{"compound": "theta-Al2O3", "space_group": "C2/m, No. 12", "system": "N substitutional on O, charge 0, spin 1/2, on the O site with 3 Al at a mean 1.79 Å, about Cs symmetry, nucleus: Al with 5 O at 1.88 to 2.02 Å and 1 N at 1.91 Å, 1.91 Å from the atom with the most spin", "method": "PBEsol on HSE06 geometries", "remark": "the isotropic part lacks core polarization", "isotropic ²⁷Al hyperfine coupling a [MHz]": -26.7, "axial ²⁷Al hyperfine coupling b (A∥ = a + 2b) [MHz]": 0.81}
{"compound": "w-AlN", "system": "C at an interstitial site, charge 0, spin 1, about Cs symmetry, nucleus: Al with 4 N at 1.81 to 1.87 Å, 2.81 Å from the atom with the most spin", "method": "r2SCAN on HSE06 geometries", "remark": "the ground state is unsure; the isotropic part lacks core polarization", "isotropic ²⁷Al hyperfine coupling a [MHz]": 41.0, "axial ²⁷Al hyperfine coupling b (A∥ = a + 2b) [MHz]": 3.80}